Au3Hf2, (110) film, with a thickness of about 7 Å | r2SCAN | work function: 4.39 eV
MgZrZn2, (110) film, about 12 Å thick | PBEsol | work function: 4.36 eV
Al3RhRu2 [P4/mmm], (110) slab, thickness t = 4.2 Å | r2SCAN | work function: 4.76 eV
Al3CoRhIr [P4mm], (110) slab, thickness t = 4.2 Å | r2SCAN+rVV10 (remark: doubtful: the k-mesh, or the interpolation on it, may be too coarse) | work function: 4.87 eV
GaCoY [P-62m], (10-10) slab, thickness t = 17.9 Å | HSE06 | work function: 2.97 eV
Sn4Ag [P4/nbm], (101) slab, thickness t = 8.8 Å | SOGGA | work function: 4.07 eV
Cu3AgNi [R3m], (11-20) slab, thickness t = 7.8 Å | r2SCAN | work function: 4.26 eV
PdCoLaP2, (110) film, ~8 Å thick ({100} of the parent tetragonal lattice), outermost Co replaced by Fe | PBEsol | work function: 3.95 eV
Pd2Te2SeS [P3m1], sheet, 2 layers | rVV10 (remark: doubtful) | work function: 6.11 eV
MgZr2Pt [P4mm], (110) surface, 7.0 Å film | PBEsol | work function: 3.86 eV
InRu4Sc5 [P4/mmm], (110) slab, thickness t = 6.8 Å | HSE06 | work function: 4.17 eV
In2Rh3Mg [P-3m1], (10-10) slab, thickness t = 3.9 Å | HSE03 | work function: 4.43 eV
Ti6NO2 [P-31m], (11-20) surface, 5.1 Å film | HSE06 | work function: 3.37 eV
MoTa5 [C2/m], (100) slab, thickness t = 14.7 Å | r2SCAN+SOC | work function: 3.80 eV
PtAs [P63/mmc], (10-10) slab, thickness t = 10.1 Å | r2SCAN | work function: 4.94 eV
Zr8N3O2 [C2/m], (110) surface, 11.0 Å film | WC | work function: 2.32 eV